Simulation summary

An O atom (bonded to 1 In, 1 Ga and 2 Zn; 2.43 Å from the defect) at an O vacancy (charge +2; the missing O was bonded to 2 In and 2 Zn; nearest metals In at 2.0 Å, Zn at 2.4 Å, In at 2.5 Å, Zn at 3.2 Å and Zn at 3.3 Å) in a-In–Ga–Zn–O with cation ratio In:Ga:Zn = 1:1:2 was studied in LAK on r²SCAN geometries (remark: such values missed their lab check; a learned potential made the glass; includes a lasting rearrangement of the glass), where its ¹⁷O quadrupolar coupling constant C_Q equals -2.83 MHz.
An O atom (bonded to 2 Ga and 1 Zn; 2.92 Å from the defect) at interstitial H (charge +1; as a hydroxyl; nearest metals Ga at 2.4 Å, Zn at 2.4 Å, Ga at 2.6 Å, In at 2.9 Å and Ga at 3.1 Å) in a-In–Ga–Zn–O with cation ratio In:Ga:Zn = 1:3:6 was studied in DFT-r2SCAN (remark: such values missed their lab check; a learned potential made the glass), where its ¹⁷O quadrupolar coupling constant C_Q equals 4.66 MHz and its quadrupolar asymmetry parameter η_Q equals 0.87.
Within DFT-r2SCAN, an O atom (bonded to 1 In, 1 Ga and 1 Zn; 3.56 Å from the defect) at an O vacancy (charge +2; the missing O was bonded to 1 In, 1 Ga and 1 Zn; nearest metals Zn at 2.0 Å, In at 2.3 Å, Ga at 2.5 Å, Zn at 3.1 Å and In at 3.3 Å) in melt-quenched amorphous InGaZnO4 (quench rate 270 K/ps) (remark: such values missed their lab check; a learned potential made the glass) is found to have a ¹⁷O quadrupolar coupling constant C_Q of 4.63 MHz and a quadrupolar asymmetry parameter η_Q of 0.08.
Within DFT-r2SCAN, an O atom (bonded to 3 In; to 4 In without the defect; 3.29 Å from the defect) at an O vacancy holding one H (charge +1; as H on metal; the missing O was bonded to 3 In and 1 Ga; nearest metals Ga at 1.7 Å, In at 2.3 Å, In at 2.6 Å, In at 2.7 Å and In at 3.3 Å) in amorphous In-Ga-Zn oxide (In:Ga:Zn = 3:1:1) (remark: such values missed their lab check; a learned potential made the glass; the sign means little, as η is near 1) is found to have a ¹⁷O quadrupolar coupling constant C_Q of -4.58 MHz and a quadrupolar asymmetry parameter η_Q of 0.95.
An O atom (bonded to 1 Ga and 3 Zn; 3.94 Å from the defect) at interstitial H (charge +1; as a hydroxyl; nearest metals Zn at 2.3 Å, Zn at 2.4 Å, Zn at 2.5 Å, Zn at 2.7 Å and Zn at 2.7 Å) in amorphous gallium zinc oxide with an atomic Ga:Zn ratio of 1:5 was studied in LAK on r²SCAN geometries (remark: such values missed their lab check; a learned potential made the glass; includes a lasting rearrangement of the glass), where its ¹⁷O quadrupolar coupling constant C_Q equals -2.66 MHz.
An O atom (bonded to 1 Ga and 3 Zn; 3.26 Å from the defect) at an O vacancy (charge +2; the missing O was bonded to 1 In, 1 Ga and 1 Zn; nearest metals In at 2.3 Å, Zn at 2.5 Å, Ga at 2.7 Å, In at 3.4 Å and In at 3.5 Å) in a-In–Ga–Zn–O with cation ratio In:Ga:Zn = 1:1:4 was studied in HSE06 on r²SCAN geometries (remark: such values missed their lab check; a learned potential made the glass), where its ¹⁷O quadrupolar coupling constant C_Q equals -2.39 MHz.
An O atom (bonded to 2 In and 2 Ga at 1.90 to 2.29 Å) in amorphous indium gallium oxide with an atomic In:Ga ratio of 2:1 (pristine, quenched model 2) was studied in LAK on r²SCAN geometries (remark: such values missed their lab check; a learned potential made the glass), where its ¹⁷O quadrupolar coupling constant C_Q equals 3.10 MHz.
An O atom (bonded to 2 In and 1 Ga at 1.90 to 2.07 Å) in amorphous In-Ga-Zn oxide (In:Ga:Zn = 4:1:1) (defect-free, quenched sample 3) was studied in HSE06 on r²SCAN geometries (remark: such values missed their lab check; a learned potential made the glass), where its ¹⁷O quadrupolar coupling constant C_Q equals 5.19 MHz.
An O atom (bonded to 2 In and 1 Ga at 1.84 to 2.16 Å) in amorphous In-Ga-Zn oxide (In:Ga:Zn = 3:1:2) (defect-free, quenched sample 4) was studied in LAK on r²SCAN geometries (remark: such values missed their lab check; a learned potential made the glass), where its ¹⁷O quadrupolar coupling constant C_Q equals 5.80 MHz.
An O atom (bonded to 2 Ga and 1 Zn; 3.10 Å from the defect) at an O vacancy holding one H (charge -1; as H on metal; the missing O was bonded to 4 Zn; nearest metals Zn at 1.6 Å, Zn at 1.8 Å, Zn at 1.9 Å, Zn at 2.1 Å and Zn at 2.9 Å) in amorphous gallium zinc oxide with an atomic Ga:Zn ratio of 1:2 was studied in HSE06 on r²SCAN geometries (remark: such values missed their lab check; a learned potential made the glass; it may ionize in a larger cell; metals trap two of the electrons, and in HSE06 such forms are almost never as stable as charge +1), where its ¹⁷O quadrupolar coupling constant C_Q equals 4.44 MHz.
An O atom (bonded to 1 Ga and 2 Zn; 2.91 Å from the defect) at an O vacancy (charge +2; the missing O was bonded to 1 In and 3 Ga; nearest metals Ga at 2.2 Å, In at 2.3 Å, Ga at 2.5 Å, Ga at 2.6 Å and Ga at 3.0 Å) in a-In–Ga–Zn–O with cation ratio In:Ga:Zn = 1:3:2 was studied in HSE06 on r²SCAN geometries (remark: such values missed their lab check; a learned potential made the glass; the sign means little, as η is near 1), where its ¹⁷O quadrupolar coupling constant C_Q equals 4.46 MHz.
Within HSE06 on r²SCAN geometries, an O atom (bonded to 3 In; 3.24 Å from the defect) at an O vacancy (charge +2; the missing O was bonded to 4 In; nearest metals In at 2.2 Å, In at 2.5 Å, In at 2.9 Å, In at 3.0 Å and In at 3.6 Å) in In2O3 in the amorphous state (remark: such values missed their lab check; a learned potential made the glass) is found to have a ¹⁷O quadrupolar coupling constant C_Q of 6.24 MHz.
Within r²SCAN with semicore states, an O atom (bonded to 1 In and 2 Ga at 1.83 to 2.12 Å) in amorphous In-Ga-Zn oxide (In:Ga:Zn = 3:2:1) (defect-free, quenched sample 1) (remark: such values missed their lab check; a learned potential made the glass) is found to have a ¹⁷O quadrupolar coupling constant C_Q of 3.40 MHz.
Within DFT-r2SCAN, an O atom (bonded to 3 In and 1 Zn at 2.08 to 2.20 Å) in amorphous In-Zn oxide (In:Zn = 5:1) (defect-free, quenched sample 2) (remark: such values missed their lab check; a learned potential made the glass) is found to have a ¹⁷O quadrupolar coupling constant C_Q of 5.14 MHz and a quadrupolar asymmetry parameter η_Q of 0.44.
Within LAK on r²SCAN geometries, an O atom (bonded to 3 In and 1 Ga; 3.35 Å from the defect) at an O vacancy holding one H (charge -1; as H on metal; the missing O was bonded to 2 In and 1 Ga; nearest metals In at 2.0 Å, In at 2.0 Å, In at 3.4 Å, In at 3.4 Å and In at 3.5 Å) in amorphous indium gallium oxide with an atomic In:Ga ratio of 3:1 (remark: such values missed their lab check; a learned potential made the glass; metals trap two of the electrons, and in HSE06 such forms are almost never as stable as charge +1) is found to have a ¹⁷O quadrupolar coupling constant C_Q of 1.69 MHz.
An O atom (bonded to 3 In and 1 Zn; 3.81 Å from the defect) at an O vacancy holding two H (charge +2; as one H on metal and a hydroxyl; the missing O was bonded to 3 In; nearest metals In at 1.8 Å, In at 2.3 Å, In at 2.3 Å, In at 3.2 Å and In at 3.6 Å) in a-In–Ga–Zn–O with cation ratio In:Ga:Zn = 10:1:1 was studied in HSE06 on r²SCAN geometries (remark: such values missed their lab check; a learned potential made the glass), where its ¹⁷O quadrupolar coupling constant C_Q equals 2.18 MHz.